First-principles data

Crystal, Space group, System, Method, Remark, Result
Ba3Sr3Ir3AlGa2, Cm, -, DFT-PBEsol, -, longitudinal speed of sound in a polycrystal 2.363 km/s; transverse speed of sound in a polycrystal 1.068 km/s; elastic Debye temperature 111.2 K
Mn2IrCo2PtAl2, P-4m2, "point defect Ru_Ir, substituted fraction x = 1/4", PBEsol+DMFT, -, largest lasting moment of a d shell in the paramagnet 3.575 μB; largest instantaneous moment of a d shell 3.733 μB
BiSbSTe2, Cm, "2D sheet, 1 monolayer", HSE06@PBE, -, calculated band gap 1.44 eV
InSn2Sb3, I4/mmm, -, v2-sregTM, doubtful, density of states within about 0.4 eV of the Fermi level 0.478 states/eV per atom
rock-salt indium monoselenide, Fm-3m, "point defect Sc_In, x_Sc = 3.7%", DFT-r2SCAN, -, lattice constant a 5.870 Å; mean distance from the doped site to its 6 nearest neighbours 2.742 Å; change in volume per atom 0.358 %
TiTa2Nb6, C2/m, "(001) surface, 20.1 Å film", PET-MAD-S 1.6 (machine-learned potential), -, surface energy 2.72 J/m2
AuBiAs, P213, "point defect Bi_i^{×}, periodic cell with 24 atoms", DFT-PBEsol, -, density of states within about 0.4 eV of the Fermi level 0.385 states/eV per atom
Fr3RbAg4, Pmmm, -, DFT-r2SCAN, -, lattice constant a 4.440 Å; lattice constant b 6.288 Å; lattice constant c 12.55 Å; density 5.622 g/cm³; mean distance to the nearest neighbour 3.790 Å; mean distance from Ag to its 8 nearest neighbours 3.847 Å